Calculated properties

According to DD-RSH-CAM, a Se_Sb center in Al₂Ca₅Sb₆ (Pbam) (4h site at (0.16, 0.09, 0.5)) (remark: further charges may be stable) has a transition level above valence band (+1/0) of 0.60 eV and a transition level below conduction band (+1/0) of 0.02 eV.
According to PBE0, the Ge_Zr–Y_Zr center in monoclinic zirconium oxide has a transition level above valence band (0/-1) of 1.28 eV and a transition level above valence band (-1/-3) of 4.35 eV.